DFT results

Within r2SCAN+rVV10, a surface Mo atom (bonded to 2 O and 10 Mo, and to N of the adsorbate; 1.0 Å below the adsorbate-free surface's top heavy atom) beside reacted Hf(NMe2)4 (split into C6H18HfN3 (on Mo and O) and C2H6N (on Mo)) on Mo(110) slab with a p(2×1) array of O adatoms in threefold-coordinated hollows (½ monolayer) (coverage 0.89 per nm²) (remark: other products may be lower) is found to have a r(Mo-O) of 2.08 Å, a smallest bonded Mo–Mo distance of 2.57 Å, a largest bond length d(Mo–Mo) of 3.25 Å and a d(Mo–N_ads) of 2.21 Å. the elementary step Mo(NH)F₆* + H* → Mo(NH)F₅* + HF* on β-Mo₂N(001) with mixed Mo/N termination was studied in RPBE//rev-vdW-DF2 (remark: this method puts whole depositions too far uphill), where its ΔE of reaction with adsorbates at infinite separation equals 0.04 eV. silver at the coincidence-lattice interface of copper (111) with the aluminum-terminated (0001) face of α-phase Al₂O₃ (substituting for Cu 3.6 Å from the interface plane, one solute atom per 0.72 nm², matched at 13:4 surface cells, rotated by 13.9°, Al2O3 strained by -4.2% and -4.2%) was studied in DFT-r2SCAN (remark: not checked against measurements; an idealized interface, with no sites tried inside the Al2O3; the cell's two interfaces act on each other across the thin layer), where its impurity segregation energy with respect to the substitutional position in bulk Cu (negative = attractive) equals -0.09 eV. A Zn atom (bonded to 4 O at 1.95 to 1.99 Å) (the higher in coupling of 2 such) in amorphous In-Ga-Zn oxide (In:Ga:Zn = 1:1:4) (defect-free, quenched sample 1) was studied in DFT-r2SCAN (remark: such values missed their lab check; a learned potential made the glass), where its ⁶⁷Zn quadrupole coupling constant (C_Q) equals 2.8 MHz and its quadrupolar asymmetry equals 0.41. Within transition-state theory on r2SCAN+rVV10, MoOCl4 adsorbed on a full inhibitor layer of aniline (bound by aniline → C6H6N* + ½ H2; 4.5 per nm²) on pristine (100) surface of TiN (1.78 nm² cell, gas at 10 Pa) (remark: not checked against measurements; its electronic state is in doubt; the adsorbed precursor is ionized, so this holds only at about one per cell; with estimated vibrations) is found to have a base-10 logarithm of the equilibrium fractional coverage of the intact adsorbate at 400 °C, without reactions of -2.8. the gas-phase EI fragmentation pathway CHBr + e⁻ → CH + Br⁺ + 2e⁻ was studied in PBE0-D3(BJ)//ωB97X-D3(BJ) (remark: a ground state's spin is unsure), where its 0 K thermochemical limit for the reaction equals 15.19 eV. Within RPBE, a single Mo adatom on one layer of pseudomorphic Cu on Ir(111) (remark: the same calculation in r2SCAN+rVV10 missed its lab check on metal adatoms; the adatom is metastable, as it's lower once it enters or rearranges the surface; it's partly embedded in the top layer; the added element's arrangement is assumed) is found to have an E_ads (vs. isolated atom, negative = bound) of -2.779 eV. The band of the symmetric Ru-C stretch of CH3 bonded to three Ru (mixed with the skeletal bend at Ru bonded to C and 9 Ru; one mode per cell) at the reacting site before the step Me* + H* → CH4 (earlier: CH4 dissociates at a bond to H) on bare Ru(0001) surface (1.0 nm² cell) was studied in rev-vdW-DF2, where its average length of the stretching bonds equals 2.284 Å. Within r2SCAN+rVV10, a Cl atom (bonded to Si of the surface) of reacted SiMe3Cl (split into C3H8Si (on N and Si), H (on N) and Cl (on Si)) on clean β-Si₃N₄(0001) surface (coverage 0.67 per nm²) (remark: the surface is metastable, as it has a lower form; other products may be lower) is found to have a chlorine–silicon bond distance to the surface of 2.03 Å and a vertical distance above the highest heavy atom of the adsorbate-free surface of 1.4 Å. Within transition-state theory on r2SCAN on r2SCAN+rVV10 geometries, one CO molecule in normal-density amorphous SiO₂ generated by bond switching (remark: not checked against measurements; the glass is a bond-switching model; uncertain by an order of magnitude or more; a real film may be far more permeable) is found to have a log10 of the permeability coefficient in mol/(m·s·Pa) at infinite dilution and 25 °C, median over 5 simulation cells of -31.8, a log10 of the permeability coefficient in mol/(m·s·Pa) at infinite dilution and 200 °C, median over 5 simulation cells of -25.9, a log10 of the permeability coefficient in mol/(m·s·Pa) at infinite dilution and 400 °C, median over 5 simulation cells of -22.8 and a log10 of the permeability coefficient in mol/(m·s·Pa) at infinite dilution and 900 °C, median over 5 simulation cells of -19.5. A (2 1 0)-oriented surface of RuAl (Pm-3m) (16.0 Å slab, relaxed in the 1×1 cell, cut between atomic planes 0.67 Å apart, with Ru outermost on one side and Al on the other, on the side cut with Ru outermost, for the Ru atom 2.49 Å below the outermost atom) was studied in DFT-r2SCAN (remark: r2SCAN probably overstates the clean faces' magnetism), where its out-of-plane displacement Δz from the bulk site (positive outward) equals 0.01 Å, its displacement parallel to the surface from the ideal bulk site equals 0.04 Å, its q_Bader equals -2.12 e, its d_min(Ru-Al) equals 2.531 Å and its local magnetic moment equals 0.08 Bohr magnetons. the gas-phase ligand exchange SiF4 + Al(CH3)3 → SiF3CH3 + Al(CH3)2F was studied in PW6B95-D3(BJ)//ωB97X-D3(BJ) (remark: not checked against measurements), where its activation enthalpy ΔH‡ at 298 K for the singlet pathway from isolated reactants equals 20.1 kJ mol⁻¹.